Ga5 In2 P6 Sb1 (R3m)
functional: LDA
remark: doubtful: it includes the strain energy of another functional's geometry
formation energy: -0.3 eV atom⁻¹

strontium lead selenide SrPb5Se6 (C2/m)
functional: PBEsol
formation energy: -0.8 eV atom⁻¹

radium scandium bismuth oxide Ra2ScBiO6 (Fm-3m)
functional: r2SCAN
formation energy: -2.6 eV atom⁻¹

barium silver cadmium arsenide Ba3Ag2Cd2As4 (P-3m1)
functional: HSE06
formation energy: -0.9 eV atom⁻¹

sodium iridium sulfide NaIrS2 (R-3m)
functional: r2SCAN
formation energy: -0.9 eV atom⁻¹

Hf2N (dihafnium nitride) (P-3m1)
functional: BEEF-vdW
formation energy: -1.2 eV atom⁻¹

CaIrRuGe2 (I-4m2)
functional: RPA@r2SCAN
formation energy: -0.6 eV atom⁻¹

Cu2TiAs2 (P-3m1)
functional: HSE06
formation energy: -0.4 eV atom⁻¹

lithium iridium selenide LiIrSe2 (P-3m1)
functional: r2SCAN
formation energy: -0.8 eV atom⁻¹

C6 Mo1 Nb1 Si4 (Pmm2)
functional: HSE06
formation energy: 0.0 eV atom⁻¹

Cs1 H2 I1 (Pmmn)
functional: PBEsol
formation energy: -0.8 eV atom⁻¹

intermetallic Ca2La4Co3Ni (Cm)
functional: MACE-MPA-0 (machine-learned potential)
remark: doubtful: it relaxed to a cell whose proportions differ from the given one's by over 8%
formation energy: -0.1 eV atom⁻¹

Se4 Te4 W1 Zr3 (P3m1)
functional: SCAN+rVV10
formation energy: -0.8 eV atom⁻¹

calcium tin phosphide Ca2SnP2 (Cmc21)
functional: PET-MAD-S 1.6 (machine-learned potential)
formation energy: -0.9 eV atom⁻¹

Br2 Cl4 Rb2 Ti1 (I4/mmm)
functional: PET-OMAD-S (machine-learned potential)
formation energy: -1.8 eV atom⁻¹

palladium silver silicide Pd5AgSi (P4/mmm)
functional: HSE06
formation energy: -0.5 eV atom⁻¹

D022 MoNi3
functional: rSCAN
formation energy: 0.0 eV atom⁻¹

Cd3Pt4In (I4/mmm)
functional: BEEF-vdW
formation energy: -0.4 eV atom⁻¹

Cd3 Mg2 S4 Se1 (Cm)
functional: PBEsol
formation energy: -0.9 eV atom⁻¹

SrCd2O3 (P-3m1)
functional: optPBE-vdW
formation energy: -1.8 eV atom⁻¹

Zn4LaCd (P4/mmm)
functional: PET-OMAD-S (machine-learned potential)
formation energy: -0.1 eV atom⁻¹

indium gallium aluminum nitride InGa4Al3N8 (R3m)
functional: PET-OMat-S (machine-learned potential)
formation energy: -0.7 eV atom⁻¹

lanthanum platinum iridium phosphide LaPtIrP2 (I-4m2)
functional: vdW-DF2
formation energy: -0.7 eV atom⁻¹

C5 Nb1 Si4 (Imm2)
functional: PET-OMAD-S (machine-learned potential)
formation energy: 0.0 eV atom⁻¹